Calculated properties

Compound & Symmetry & Case & Functional & Remark & Result \\
\hline
BH$_{3}$ adsorbate on a bare m-ZrO$_{2}$(-111) slab & - & 0.75 intact molecules per nm² & rev-vdW-DF2//r2SCAN+rVV10 & not checked against measurements; counts from the monomer, though the vapour can be largely dimers & adsorption energy (negative if bound) -2.21 eV \\
amorphous HfO$_{2}$ surface with an OH density of 6.7 nm⁻² & - & reaction butanal → butanal* (bound by its C and its O), 1.19 nm² of surface per supercell & HSE06-D3(BJ)//r2SCAN+rVV10 & r2SCAN+rVV10 missed its lab check on barriers; one patch of a glass that a learned potential made & activation barrier (from the adsorbed state) 0.43 eV; transition-state energy (relative to the separated reactants) -0.80 eV \\
interstitial H in amorphous Ga-Zn oxide (Ga:Zn = 1:2) & - & 28 sampled sites that can trap electrons, Fermi level at the conduction band minimum & HISS & a learned potential made the glass & share of sites whose stable charge is +1 68 %; share of sites whose stable charge is -1 32 % \\
Si(111), with one H on each top Si atom & - & ordered monolayer of the alkene C13H26 (Si-H* + R-CH=CH2 → Si-CH2CH2R*, R = undecyl), 3.13 molecules per nm², 2 per cell & BEEF-vdW on rev-vdW-DF2 geometries & not checked against measurements & reaction energy per molecule (from the uncoated surface and the gas, negative if favourable) -1.84 eV \\
aluminum replacing hafnium paired with a vacancy of oxygen at the 180-degree domain wall on (010) in polar orthorhombic (Pca21) Hf$_{0.5}$Zr$_{0.5}$O$_{2}$ & - & with the tetragonal pattern reversed and the polar layers in register, which is locally Pbca, cations ordered in planes that alternate along c, charge +1, defect at (0, 0, 0) and (0.25, -0.25, 0.25) of the non-polar parent's cell, 3-fold O site, one defect per 53 Å² of wall & r2SCAN on r2SCAN+rVV10 geometries & not checked against measurements; uncorrected for its images' field, which can attract the wall & binding energy to the wall (positive if they attract) -0.001 eV; size of its energy difference between the two domains 0.000 eV \\
two-atom system of uncharged Sr and Mo in free space & - & spin-polarized (unrestricted), lowest state found & scalar-relativistic r2SCAN & the basis may hold a barely bound electron too tightly & expectation value of S² (0.35 Å apart) 1.00 \\
dissociative ionization of gaseous BeI$_{2}$ into BeI + I⁺ + 2 e⁻ by electron impact & - & - & r2SCAN-D4//ωB97X-D3(BJ) & not checked against measurements & thermochemical threshold energy at 0 K 14.27 eV \\
In_3 cluster on graphene & - & not reacted with the substrate & r2SCAN+rVV10 & this method missed its lab check & energy of the heaped or upright form less the flat-lying form 0.17 eV \\
gas-phase reaction Al(CH3CH(CH3)O)(CH3)2 + Si(OH)(NH2)3 → Al(CH3CH(CH3)O)(OSi(NH2)3)(CH3) + CH4 & - & second reactant: a molecular model of a silanol on nitride; surface modeled: silicon nitride & transition-state theory with Eckart tunneling on ωB97M-V//ωB97X-D3(BJ) & not checked against measurements; overstated, as the saddle lies below the reactants & log10 of the rate constant in cm³ molecule⁻¹ s⁻¹ (100 °C, high-pressure limit) -13.3; log10 of the rate constant in cm³ molecule⁻¹ s⁻¹ (200 °C, high-pressure limit) -14.2; log10 of the rate constant in cm³ molecule⁻¹ s⁻¹ (300 °C, high-pressure limit) -14.7; log10 of the rate constant in cm³ molecule⁻¹ s⁻¹ (400 °C, high-pressure limit) -15.0 \\
two-atom system of uncharged N and Ca in free space & - & collision treated classically, repulsive wall only, lowest state found, as a function of relative translational energy & scalar-relativistic r2SCAN & not checked against measurements; the basis may hold a barely bound electron too tightly & momentum-transfer cross section (at 300 eV) 1.17 Å²; momentum-transfer cross section (at 1000 eV) 0.511 Å²; momentum-transfer cross section (at 3000 eV) 0.202 Å² \\
WC & P-6m2 & Mn migration by the vacancy mechanism, on C's site, paired with a vacancy of C & PBEsol on r2SCAN geometries & not checked against measurements; activation energies built on it missed their lab check & migration barrier (within the (001) plane) 3.23 eV; upper bound on the migration barrier (in all three dimensions) 5.24 eV \\
ordered Hf$_{0.5}$Zr$_{0.5}$O$_{2}$ & Pc & zirconium vacancy, polar orthorhombic phase, Hf and Zr in alternate (001) planes, charge -3, spin 1/2, about C1 symmetry, nucleus: Hf with 7 O at 2.01 to 2.28 Å, 2.12 Å from the atom with the most spin & PBEsol on HSE06 geometries & this charge is never the stable one; the isotropic part lacks core polarization & isotropic ¹⁷⁷Hf hyperfine coupling a -19.4 MHz; axial ¹⁷⁷Hf hyperfine coupling b (A∥ = a + 2b) -0.61 MHz \\
amorphous SiOCN with 11% H (modelled as Si40O40N18C10H14) & - & one HF molecule, at one cell's lowest site, centred 2.15 Å from the nearest atom of the undisturbed glass, closest contact H to O 1.58 Å, at rest & r2SCAN+rVV10 & the glass is a bond-switching model; for the intact gas, which may also react with the glass & Bader charge of the molecule -0.04 e; bond length in the molecule 0.962 Å; largest displacement of an atom of the glass 0.10 Å; strain energy of the glass 0.06 eV \\
the reactant complex of the gas-phase ligand exchange Cu(iPr-amd) + BH3 → CuH + BH2N(C(CH3)(NCH(CH3)2))(CH(CH3)2) & - & singlet; iPr-amd: N,N'-diisopropylacetamidinate & ωB97X-D3(BJ) & - & Cu-N distance (bond that the reaction breaks) 1.94 Å; Cu-N Mayer bond order (bond that the reaction breaks) 1.07; B-H distance (bond that the reaction breaks) 1.32 Å; B-H Mayer bond order (bond that the reaction breaks) 0.53; Cu-H distance (bond that the reaction forms) 1.61 Å; Cu-H Mayer bond order (bond that the reaction forms) 0.41 \\
non-crystalline InGaZnO$_{4}$ formed by cooling at 3 kelvin per picosecond & - & O atom (bonded to 1 In, 1 Ga and 2 Zn; 2.85 Å from the defect) at an O vacancy (charge 0; the missing O was bonded to 1 In, 1 Ga and 2 Zn; nearest metals Zn at 1.7 Å, Ga at 1.8 Å, Zn at 2.3 Å, In at 2.4 Å and Zn at 2.9 Å) & DFT-r2SCAN & such values missed their lab check; a learned potential made the glass & quadrupole coupling C_Q of ¹⁷O -1.54 MHz; field-gradient asymmetry η 0.68 \\
dissociative electron capture by gaseous IrOCl3 to give IrCl3⁻ and atomic oxygen & - & - & B2GP-PLYP-D3(BJ)//ωB97X-D3(BJ) & not checked against measurements; a ground state's spin is unsure & thermochemical threshold energy at 0 K 0.88 eV \\